{"compound": "Ti2Al", "space_group": "P63/mmc", "method": "HISS", "volume per atom [Å³/atom]": 16.2}
{"compound": "BeNaP", "space_group": "P4/nmm", "method": "MACE-MPA-0 (machine-learned potential)", "volume per atom [Å³/atom]": 15.7}